Computed values

With HSE06, we obtain for a (11-20) film of Ca2AgAuAs2 (~9 Å thick, outermost Ag replaced by Li) a calculated Eg (direct) of 1.083 eV.
With HISS, we obtain for the (100) surface of monoclinic InGaSSe (space group P2/m, #10) (t_film = 18.9 Å) a calculated bandgap of 0.0 eV.
Calculations on a sheet of monoclinic HfVS2Se2 (space group Pm, #6) (1-layer) with HISS yield a calculated bandgap of 0.0 eV.
Calculations on tetragonal CaY3Si8 (space group P-4m2, #115) with optPBE-vdW yield an electronic DOS in a window of about ±0.4 eV centered on the Fermi energy of 0.357 states/eV per atom.
With PBEsol, we obtain for monoclinic SnGe6Si (space group Cm, #8) a lattice parameter a of 15.08 Å, a b lattice parameter of 4.057 Å and a cell parameter along the c axis of 7.026 Å.
Calculations on hexagonal Sr2NiCuP2 (space group P-6m2, #187) with HSE06 yield a calculated bandgap of 0.0 eV.
With HISS, we obtain for the (001) surface of monoclinic La8Al2Ge (space group C2/m, #12) (t_film = 20.1 Å) a calculated bandgap of 0.0 eV.
Calculations on tetragonal SrPd2Si2 (space group I4/mmm, #139) with r2SCAN-L yield an electronic DOS in a window of about ±0.2 eV centered on the Fermi energy of 0.572 states/eV per atom.
With GAM, we obtain for the (001) surface of cubic Ba2P (space group Fd-3m, #227) (t_film = 16.4 Å) (remark: doubtful: it includes the strain energy of another functional's geometry) a γ_surf of 0.3 J m⁻².
With PBEsol, we obtain for the (11-20) surface of rhombohedral Co3Ag2Cu2 (space group R3m, #160) (t_film = 3.9 Å) a γ_surf of 1.8 J m⁻².
With vdW-DF3-opt1, we obtain for the (10-11) surface of δ-Y4Zr3O12 (t_film = 9.6 Å) (remark: doubtful: it includes the strain energy of another functional's geometry) a γ_surf of 1.6 J m⁻².
With PBEsol, we obtain for a (100) film of BaGa3Al (~11 Å thick, outermost Al replaced by In) (remark: doubtful) an electronic DOS in a window of about ±0.2 eV centered on the Fermi energy of 0.494 states/eV per atom.
Calculations on B1 CdTe with LAK yield an electronic DOS in a window of about ±0.4 eV centered on the Fermi energy of 0.489 states/eV per atom.
With r2SCAN+SOC, we obtain for Bi replacing Pd in B2 PdIn (1 of 16 replaced) an electronic DOS in a window of about ±0.4 eV centered on the Fermi energy of 0.323 states/eV per atom.
With SevenNet-l3i5 (machine-learned potential), we obtain for Zn replacing Ga in orthorhombic KGaSb4 (space group Pnma, #62) (1 of 8 replaced) a substitution energy E_sub of 0.3 eV.
With HSE06, we obtain for a neutral Y vacancy (next to 3 S and 3 Se) in Y8CSe3S4 (space group R-3m) (32-atom cell) an electronic DOS in a window of about ±0.4 eV centered on the Fermi energy of 0.292 states/eV per atom.
With GAM, we obtain for the (100) surface of orthorhombic Ta4Ga2C (space group Pbam, #55) (t_film = 10.8 Å) a WF of 4.1 eV.
With HSE06, we obtain for a neutral Cu antisite on the Ag site (next to 6 Ag, 2 Al and 4 Cu) in orthorhombic Ag2CuAl2 (space group Imm2, #44) (35 atoms per supercell) an electronic DOS in a window of about ±0.4 eV centered on the Fermi energy of 0.266 states/eV per atom.
With LDA, we obtain for monoclinic Cu2In2S3Te (space group C2, #5) (remark: doubtful: it includes the strain energy of another functional's geometry) a formation enthalpy of -0.5 eV per atom.
With LDA, we obtain for Si replacing Ge (site 1 of 2) in monoclinic ZrTiGe2O8 (space group P2, #3) (1 of 4 replaced) (remark: doubtful: it includes the strain energy of another functional's geometry) a substitution energy E_sub of -3.1 eV.
With r2SCAN, we obtain for Al substituting for Zn in SrMgZn (space group P-6m2) (1 in 12) a lattice parameter a of 4.864 Å, a cell parameter along the c axis of 4.295 Å, a mean distance between the dopant and its 3 nearest neighbours of 2.819 Å and a change in average atomic volume of 0.081 %.
Calculations on a neutral Al antisite on the Cr site in cubic AgCr4AlS8 (space group F-43m, #216) (28 atoms per supercell) with r2SCAN (remark: not the ground state) yield an average outward breathing displacement of the defect's nearest neighbours of -0.001 Å and a maximum host-atom displacement Δr_max of 0.024 Å.
With DSH, we obtain for a neutral Nb monovacancy (6-fold site) in monoclinic LaLuNb2O8 (space group P2, #3) (24 atoms per supercell) (remark: doubtful) a calculated largest gap near EF of 1.872 eV.
With r2SCAN, we obtain for Co replacing Ge in tetragonal Zr3GeO8 (space group I-42m, #121) (1 of 4 replaced) a calculated gap between the highest occupied and lowest unoccupied levels of 0.943 eV.